Compound  Symmetry  Case  Theory  Remark  Result  expt.
Ti$_{3}$MnCo$_{4}$  Im-3m, no. 229  -  r2SCAN  -  magnetic moment per atom 0.84 μB/atom  -
KHfBr$_{3}$  P6$_{3}$/mmc, no. 194  -  r2SCAN  -  V/N 30.2 A^3/atom  -
HgTlCl  P4/nmm, no. 129  (100)-oriented surface, film thickness 8.7 Å  HSE12  -  calculated direct band gap 2.638 eV  -
Ca$_{3}$Ag$_{2}$  P4/mbm, no. 127  (100)-oriented surface, film thickness 12.0 Å  r2SCAN  -  density of states within about 0.2 eV of the Fermi energy 0.646 states/eV per atom  -
alpha-CuP$_{2}$O$_{4}$H$_{4}$  -  -  HISS  -  calculated energy gap between occupied and unoccupied states 5.309 eV; maximum local spin moment 0.821 μ_B  -
half-Heusler LiGaSi  -  -  r²SCAN+D3(BJ)-ATM+SOC  doubtful: it includes the strain energy of another functional's geometry  E$_{form}$ -0.22 eV atom⁻¹  -
BaRa$_{3}$Te$_{4}$  Pm-3m, no. 221  -  PBEsol  -  V/N 44.7 A^3/atom  -
Nb3Si2  P4/mbm  Zr substituting for Nb (6-fold site), 1 in 18  optB86b-vdW  -  density of states within about 0.4 eV of the Fermi energy 0.581 states/eV per atom  -
InGa$_{7}$Te$_{2}$Se$_{6}$  P1, no. 1  v$_\text{Ga}^{×}$ (site 1 of 7), 32-atom host supercell  r²SCAN+D3(BJ)  doubtful: the moment doesn't fit the electron count, so bands are partly filled on this k-mesh  net magnetic moment of the simulation cell (spin only) 0.557 μ_B; maximum local spin moment 0.049 μ_B  -
MgPdGa  P-6m2, no. 187  Ga$_\text{Pd}^{×}$, 36 atoms per supercell, pure elements as reference  HSE06  doubtful: it includes the strain energy of another functional's geometry  defect formation enthalpy ΔH$_{f}$ 1.57 eV  -
MnFeAu4Pd3  Cm  -  HSE06  -  density of states within about 0.4 eV of the Fermi energy 0.295 states/eV per atom; spin polarisation of the electronic states near the Fermi level -14.09 %; maximum local spin moment 4.535 μ_B; excess enthalpy over a mechanical mixture of C2/m Mn$_{2}$Au$_{4}$Pd$_{3}$ and C2/m Fe$_{2}$Au$_{4}$Pd$_{3}$ 0.234 meV/atom  -
anti-CdCl2-type Cs$_{2}$O  -  Cs$_\text{i}^{×}$, 36-atom host supercell  r2SCAN  -  calculated widest DOS gap near the Fermi level E$_{F}$ 1.303 eV; calculated energy gap between occupied and unoccupied states 0.000 eV  undoped Cs2O (R-3m): band gap = 2.0 eV (approximate)
Cd$_{4}$HgSTe$_{4}$  R3m, no. 160  -  PET-OMAD-S (machine-learned potential)  -  elastic constant C$_{44}$ 11.58 GPa; ν (Hill average) 0.356; isotropic aggregate V$_{P}$ 3.147 km s⁻¹; transverse wave speed c$_{T}$ in a polycrystalline solid 1.488 km s⁻¹; Debye temperature Θ$_{D}$ from the average sound velocity 156.5 K  -
Cu$_{2}$Au$_{2}$In$_{5}$Sn$_{3}$  Fmm2, no. 42  -  MACE-MPA-0 (machine-learned potential)  -  V/N 23.9 A^3/atom  -
Hf$_{2}$TiNi  P4/mmm, no. 123  -  r²SCAN+rVV10  -  density of states within about 0.2 eV of the Fermi energy 1.051 states/eV per atom; mean carrier speed at the Fermi energy 2.749 10⁵ m/s  -
GaAl$_{2}$In$_{2}$BP$_{6}$  Cm, no. 8  -  r2SCAN  -  E$_{form}$ -0.39 eV atom⁻¹  -
Sc3AgAl3Ge2  P-62m  (10-10) surface, 17.5 Å film  r²SCAN+D3(BJ)  -  specific surface energy 1.44 J/m²  -
DyNi2Ge2  I4/mmm, No. 139  (100) surface, slab thickness = 8.1 Å  PBEsol  -  magnetic moment per atom 0.94 μB/atom  -
ScPd6Ga2  C2/m  (010) surface, 4.5 Å film  HSE06  -  work function 4.42 eV  -
CsCl-type VRu  -  (110)-oriented surface, film thickness 6.3 Å  HSE06  -  calculated E$_{gap}$ 0.00 eV  bulk VRu (CsCl type, Pm-3m): band gap = 0 eV (a metal, no gap)
VPt$_{3}$S$_{3}$Se$_{5}$  Cm, no. 8  -  HSE06+D3(BJ)  -  maximum local spin moment 1.320 μ_B  -
Ti$_{2}$NbMo$_{3}$  Amm2, no. 38  (010)-oriented surface, film thickness 8.7 Å  r2SCAN  -  mean nearest-neighbour distance 2.625 Å; distance between the top and bottom atomic planes of the slab 6.577 Å; shortest nearest-neighbor distance 2.546 Å  -
In3Ga2P5  I-4m2  (100) surface, 8.0 Å film  LAK  -  VBM depth below vacuum 5.56 eV  -
Ag$_{2}$CuInS$_{4}$  I-4, no. 82  (100)-oriented surface, film thickness 8.4 Å  HSE06  -  density of states within about 0.2 eV of the Fermi energy 0.276 states/eV per atom  -